a CuInP2S6-type monolayer of CuInP2Se6, at -2% biaxial strain, relaxed from a polar start, dipole pointing up; r2SCAN+rVV10 (remark: not checked against measurements); shortest In–Se bond length for 6-coordinate In 2.69 angstrom; largest In-Se separation within the 6-atom coordination shell of In 2.82 angstrom; Cu-Se distance for Cu with 3 neighbors 2.32 angstrom